## Cu2HgSiS2Te2 [Fmm2]
HSE06 results
formation enthalpy: -0.33 eV per atom

## Hf2RhAu3 [P4mm]
PET-OMat-S (machine-learned potential) results
C44: 69.94 GPa
ν_H: 0.366

## Co3N [P6322], O substituting for N, 1 in 6
HSE12 results
electronic density of states near the Fermi level (within about 0.4 eV): 0.137 states/eV per atom
spin polarisation near the Fermi level: 26.45 %
net spin magnetisation per cell: 36.99 μ_B
maximum site-projected spin moment: 2.286 μ_B

## W7Co6 [R-3m], (10-11) surface, 4.1 Å film
r2SCAN results
specific surface energy: 3.60 J/m^2

## TiMo6Co [C2/m], neutral molybdenum vacancy defect (next to 1 Co, 10 Mo and 3 Ti), 24-atom host supercell
r2SCAN results
average outward displacement of the defect's nearest neighbors: -0.016 Å
largest displacement of a host atom: 0.073 Å

## CaHgO2 [P63/mmc], (11-20) surface, 8.9 Å film
HISS results
E_vac − E_VBM: 6.06 eV

## In7GaSe8 [Cm], 2D sheet, 1-layer
MACE-MPA-0+D3(BJ) (machine-learned potential) results
cleavage energy E_cl: 0.28 J/m^2

## Ti2W [P-3m1]
r2SCAN results
lattice constant a: 4.484 Å
lattice parameter c: 2.807 Å

## La2CoAlO6 [R-3], (11-20) surface, 8.0 Å film
BLYP results
E_vac − E_VBM: 4.64 eV

## WMoGe2 [P-6m2]
PBEsol results
electronic density of states near the Fermi level (within about 0.2 eV): 0.335 states/eV per atom
average Fermi velocity: 4.265 10⁵ m/s
G_VRH: 102.8 GPa
E_Hill: 264.3 GPa
C11: 273.9 GPa
C12: 120.0 GPa

## Ti6VRh5 [C2/m], gold-on-rhodium substitution (next to 4 Rh, 8 Ti and 2 V), 1 in every 15 substituted
r2SCAN results
lattice constant a: 4.332 Å
lattice parameter b: 12.98 Å
lattice parameter c: 6.299 Å
average distance from the dopant site to its 14 nearest neighbors: 2.882 Å
relative variation of the volume per atom: 0.898 %

## Hf2Se3 [R-3]
PBEsol results
electronic density of states near the Fermi level (within about 0.4 eV): 0.399 states/eV per atom

## Ni2CuAl2 (11-20) [P3m1], 4.0 Å thick film
r2SCAN+rVV10 results
calculated band gap: 0.00 eV

## La5Tl3 [I4/mcm]
PBEsol results
electronic density of states near the Fermi level (within about 0.4 eV): 1.181 states/eV per atom

## A15 Cr3Si, tantalum-on-chromium substitution, 1 in every 24 substituted
r2SCAN results
lattice constant a: 4.511 Å
average distance from the dopant site to its 14 nearest neighbors: 2.661 Å
relative variation of the volume per atom: 2.080 %

## TiMn3 [P3m1]
PBEsol+DMFT results
max. long-lived d moment (PM state): 2.747 μ_B
maximum short-time (τ = 0) d-shell moment: 3.149 μ_B